Simulation summary

## bare tetragonal SrTiO3(001), TiO2-ended, ordered monolayer of the amine C6H7N (R-NH2 → RNH2*, R = phenyl)
r²SCAN+rVV10 on rev-vdW-DF2 geometries results
remark: this kind of calculation missed its lab check; at one density or more, not every molecule is bonded to the surface
packing density with the lowest energy per molecule (out of 2.2, 3.3 and 4.95): 3.30 molecules/nm²

## amorphous oxide of In and Zn in the atomic ratio 1:3, Zn atom (bonded to 4 O; 3.07 Å from the defect) at an O vacancy with one H 3.4 Å away (charge -1; as H on metal; the missing O was bonded to 3 In and 1 Zn; the metals nearest to the vacant site are In at 1.7 Å, Zn at 2.0 Å, Zn at 2.2 Å, Zn at 2.7 Å and Zn at 3.0 Å)
DFT (r2SCAN) results
remark: such values missed their lab check; a learned potential made the glass; it may ionize in a larger cell; metals trap two of the electrons, and in HSE06 such forms are almost never as stable as charge +1
quadrupole coupling C_Q of ⁶⁷Zn: 12.1 MHz
field-gradient asymmetry η: 0.44

## monoclinic HfO2(-111) hydroxylated to 2.3 bridged and 2.3 terminal OH groups/nm², I atom (in I3Si; bonded to Si; one of 2 alike) of reacted SiI4 (split into I3Si (on Hf and O) and I (on Hf)), coverage 0.76 per nm²
PBEsol ΔSCF on r²SCAN+rVV10 geometries results
remark: not checked against measurements; other products may be lower
core-level I 3d5/2 binding-energy shift (relative to I bonded to Si in gaseous SiI4): -0.98 eV

## NbSi2 [P6222], Zn migration by the vacancy mechanism, on Si's site, paired with a vacancy of Si
optB86b-vdW on r²SCAN geometries results
remark: the same calculation in r2SCAN missed its lab check
activation energy of diffusion at a fixed vacancy concentration: 0.76 eV